Calculated properties

DFT (r2SCAN) run on Y6SiAs2S3 (C2/m, no. 12) finished: electric field gradient Vzz at Si = 0.23 ×10²¹ V/m², silicon electric field gradient (EFG) asymmetry parameter = 0.38, electric field gradient Vzz at As = 1.75 ×10²¹ V/m², arsenic electric field gradient (EFG) asymmetry parameter = 0.12, As quadrupolar coupling constant CQ (absolute value) = 13.1 MHz, frequency of the uppermost As NQR line = 6.59 MHz
DFT (r2SCAN) run on In8AgPt6 (R-3, no. 148) finished: electric field gradient Vzz at Ag = 8.27 ×10²¹ V/m², silver electric field gradient (EFG) asymmetry parameter = 0.00
DFT (r2SCAN) run on Fe2Ca2As2N (C2/m, no. 12) finished: electric field gradient Vzz at As = 2.79 ×10²¹ V/m², arsenic electric field gradient (EFG) asymmetry parameter = 0.69, As quadrupolar coupling constant CQ (absolute value) = 21.0 MHz, frequency of the uppermost As NQR line = 11.3 MHz, electric field gradient Vzz at N = -1.37 ×10²¹ V/m², nitrogen electric field gradient (EFG) asymmetry parameter = 0.10
DFT (r2SCAN) run on Y2RhSi3 (Fmmm) finished: electric field gradient Vzz at Rh = 12.0 ×10²¹ V/m², rhodium electric field gradient (EFG) asymmetry parameter = 0.14
r2SCAN+rVV10 run on Ag2BaGeSe4 (I222, no. 23) finished: electric field gradient Vzz at Ge = 1.27 ×10²¹ V/m², germanium electric field gradient (EFG) asymmetry parameter = 0.07, Ge quadrupolar coupling constant CQ (absolute value) = 6.00 MHz, frequency of the uppermost Ge NQR line = 1.00 MHz, electric field gradient Vzz at Se = 29.2 ×10²¹ V/m², selenium electric field gradient (EFG) asymmetry parameter = 0.67
r2SCAN+rVV10 run on RaHBr (P4/nmm, no. 129) finished: electric field gradient Vzz at Ra = 5.24 ×10²¹ V/m², radium electric field gradient (EFG) asymmetry parameter = 0.00, electric field gradient Vzz at H = -0.028 ×10²¹ V/m², hydrogen electric field gradient (EFG) asymmetry parameter = 0.00, H quadrupolar coupling constant CQ (absolute value) = 0.0019 MHz, frequency of the uppermost H NQR line = 0.0015 MHz
DFT (r2SCAN) run on Al3PtSr (Pnma, no. 62) finished: electric field gradient Vzz at Sr = 5.32 ×10²¹ V/m², strontium electric field gradient (EFG) asymmetry parameter = 0.35, Sr quadrupolar coupling constant CQ (absolute value) = 39.2 MHz, frequency of the uppermost Sr NQR line = 6.47 MHz
DFT (r2SCAN) run on AlInZrMg (Pmmm, no. 47) finished: electric field gradient Vzz at Mg = 1.46 ×10²¹ V/m², magnesium electric field gradient (EFG) asymmetry parameter = 0.21, Mg quadrupolar coupling constant CQ (absolute value) = 7.00 MHz, frequency of the uppermost Mg NQR line = 2.08 MHz, electric field gradient Vzz at Zr = 1.08 ×10²¹ V/m², zirconium electric field gradient (EFG) asymmetry parameter = 0.97